First-principles data

When monoclinic Y6Mg2C [C2/m] is calculated with PET-MAD-S 1.6 (machine-learned potential) (remark: doubtful), the cell volume per atom is 27.4 A^3/atom.
We ran hybrid DFT (HSE06) on Si replacing Bi (Si_Bi) in monoclinic GeBiTe3 [P21/m] (dopant: Si, 25%) and found that its density of states N(E) averaged over approximately EF ± 0.4 eV is 0.391 states/eV per atom.
We ran r²SCAN+SOC on a neutral Sc vacancy (V_Sc) in tetragonal Ga2Ru2Sc [P4/mbm] (30 atoms/cell) and found that its density of states N(E) averaged over approximately EF ± 0.4 eV is 0.414 states/eV per atom.
We ran TM on a (010) slab of monoclinic Al4GaP4As [Cm] (7.8 Å thick) and found that its theoretical bandgap energy is 1.37 eV.